First-principles data

LaSi2 (P6/mmm) was studied in PBE, where its lowest zone-centre optic mode frequency (negative when imaginary) equals 80.25 cm⁻¹.
An isolated sheet of GaS (gallium(II) sulfide) (in the unit cell of GaSe) was studied in PBEsol, where its lowest zone-centre optic mode frequency (negative when imaginary) equals 61.94 cm⁻¹.
SnSiSSe$_3$ (P3m1) was studied in PET-MAD-S 1.6+D3(BJ) (machine-learned potential), where its lowest zone-centre optic mode frequency (negative when imaginary) equals 26.89 cm⁻¹.
Within Tersoff (force field), 2H-silicon carbide (P6$_3$mc) (uniaxial strain ∥ [0001]: -1.5%, transverse dimensions constant) is found to have a lowest zone-centre optic mode frequency (negative when imaginary) of 340.6 cm⁻¹.
In$_2$PSb (R3m) was studied in PET-MAD-S 1.6 (machine-learned potential), where its lowest zone-centre optic mode frequency (negative when imaginary) equals 43.39 cm⁻¹.
SnO$_2$ (tin dioxide) (P4$_2$/nmc) was studied in LDA, where its lowest zone-centre optic mode frequency (negative when imaginary) equals -54.68 cm⁻¹.
GeSiO$_4$ (Cmmm) (under uniaxial strain of -2% in the [100] direction) was studied in PBE, where its lowest zone-centre optic mode frequency (negative when imaginary) equals 178.9 cm⁻¹ and its relative permittivity ε$_r$ (electronic contribution, averaged over directions) equals 3.923.
CaTiO$_3$ (calcium titanate) (Amm2) was studied in PBE, where its lowest zone-centre optic mode frequency (negative when imaginary) equals 28.97 cm⁻¹, its relative permittivity ε$_r$ (electronic contribution, averaged over directions) equals 5.551 and its long-wavelength index of refraction (isotropic average) equals 2.356. When CaTiO3 (Pnma) is measured, the electronic permittivity is 6 (300 K). When CaTiO3 (perovskite, Pnma) is measured, the refractive index is 2.34 (natural mineral).
Within SevenNet-l3i5 (machine-learned potential), KMo2AgC2 (P-6m2) is found to have a lowest zone-centre optic mode frequency (negative when imaginary) of 52.07 cm⁻¹.
Within PBEsol, Sc$_4$C$_3$N (Pm$\bar{3}$m) is found to have a lowest zone-centre optic mode frequency (negative when imaginary) of 227.1 cm⁻¹.
Within PBE+D3(BJ), hcp magnesium (P6$_3$/mmc) ((10$\bar{1}$0) plane strained biaxially by +1.5%) is found to have a lowest zone-centre optic mode frequency (negative when imaginary) of 126.4 cm⁻¹.
Within r2SCAN+rVV10, WMoTe4 (P-6m2) is found to have a lowest zone-centre optic mode frequency (negative when imaginary) of 22.74 cm⁻¹.